First-principles data

Within r2SCAN+rVV10, a rearranged form of bare β-Si3N4(0001), after adsorbing 2.7 Cl per nm² (1.50 nm² cell) (remark: a rebuilt layer, which a real surface needn't reach; from a provisional projection) is found to have a back-bond strength as mean ICOHP before modification, Si–N bonds that stay intact at surface Si bonding to 1 added Cl of -8.23 eV and a post-modification mean ICOHP of surviving back bonds to N at surface Si bonded to 1 added Cl of -7.76 eV.

Within optB86b-vdW on r2SCAN geometries, gold substituting for boron (AuB) in TaB2 (P6/mmm) (remark: not checked against measurements) is found to have a heat of solution of gold (references: bulk Au and bulk B) of 4.18 eV.

Within r2SCAN+rVV10, a shorted capacitor of polar (Pca21) ZrO2 (001) between Ti-ended TiN(111) electrodes (8 cation planes thick, rock-salt TiN strained to fit the film, abrupt single-domain model, polarization counted from cubic fluorite, with 1/2 H added for each outermost cation at its top interface, polarized away from the top interface, planes counted from the interface that the polarization points away from) (remark: not checked against measurements) is found to have a layer-resolved out-of-plane cation–anion polar shift (cation layer 2) of 0.25 Å, a layer-resolved out-of-plane cation–anion polar shift (cation layer 3) of 0.26 Å, a layer-resolved out-of-plane cation–anion polar shift (cation layer 4) of 0.26 Å, a layer-resolved out-of-plane cation–anion polar shift (cation layer 5) of 0.26 Å, a layer-resolved out-of-plane cation–anion polar shift (cation layer 6) of 0.25 Å and a layer-resolved out-of-plane cation–anion polar shift (cation layer 7) of 0.24 Å.

Within DFT (r2SCAN), an O atom (neighbours Ga at 1.79 Å (which has 3 O), Ga at 1.90 Å (5 O), Ga at 2.21 Å (5 O); 2.64 Å from the defect) at an O vacancy with one H 2.1 Å away (charge 0; as H on metal; the missing O was bonded to 3 Ga; the metals nearest to the vacant site are Ga at 1.1 Å, Ga at 1.8 Å, Ga at 3.0 Å, Ga at 3.5 Å and Ga at 3.7 Å) in amorphous Ga2O3 (remark: not checked against measurements; a learned potential made the glass; this form is never the stable one in HSE06) is found to have a ¹⁷O isotropic hyperfine coupling constant of -36.6 MHz, a ¹⁷O HFC tensor principal value of least magnitude of -17.9 MHz, a ¹⁷O hyperfine tensor eigenvalue of second-largest magnitude of -18.8 MHz and a principal ¹⁷O HFCC (largest in magnitude) of -73.0 MHz.

Within r2SCAN ΔSCF on r2SCAN+rVV10 geometries, a C atom (bonded to 3 H and C; 2.5 Å above the adsorbate-free surface's top heavy atom) of intact adsorbed acetylacetone (enol) on OH-terminated m-HfO2(001) (7.6 bridging OH nm⁻²) (adsorption density 0.95 nm⁻²) (remark: not checked against measurements; at best metastable, as a reacted form is lower) is found to have a C 1s XPS chemical shift vs. C bonded to 3 H and one C (1.50 Å bond to its heavy neighbor) in gaseous acetylacetone of -0.77 eV, an initial-state part of the C 1s shift (relative to C bonded to 3 H and C in gaseous Hacac, 1.50 Å from its heavy neighbour) of 0.34 eV and a final-state (screening) part of the C 1s shift (relative to C bonded to 3 H and C in gaseous Hacac, 1.50 Å from its heavy neighbour) of -1.11 eV.

Within r2SCAN+rVV10, the reaction Zr(NMe2)4 → Zr(NMe2)3* + NMe2* (dissociative adsorption) on clean monoclinic ZrO2 (-111) surface (lateral cell size 1.33 nm²) (remark: other bonds change too; charges from the smooth valence density) is found to have a combined Bader charge of the gas-phase-derived atoms in the adsorbed product state of 0.14 e.

One Kr atom in a-GeSe2 (at the migration bottleneck of one glass model, centred 2.32 Å from the nearest atom before gas insertion, tightest contact 3.37 Å from guest Kr to host Se) was studied in r2SCAN on r2SCAN+rVV10 geometries (remark: not checked against measurements; a learned potential made the glass), where its permeation barrier (highest point on the lowest-barrier path through the glass, relative to the free gas) equals 1.03 eV and its migration barrier from the lowest-energy site to the highest saddle point on the most favorable path through the glass equals 1.08 eV.

Within PBE0-D3(BJ) on r2SCAN+rVV10 geometries, the reaction Si-O + NH3 → Si-NH2 + H-O of one molecule with one Si-O bond in glassy SiO_x at x = 1.5 (Si44O66 structural model) (cleavage of one 1.64 Å bond selected for a low-lying TS, attacked Si coordinated to 3 O and 1 Si, departing O to 2 Si, bond angle 141° at that O) (remark: barely checked against measurements; the glass is a bond-switching model; probably about 0.2 eV too low, to judge by coupled cluster on molecules) is found to have a transition-state energy relative to the gas-phase molecule and pristine glass of 0.58 eV and an activation energy relative to the molecule's lowest-energy state next to the bond of 1.07 eV.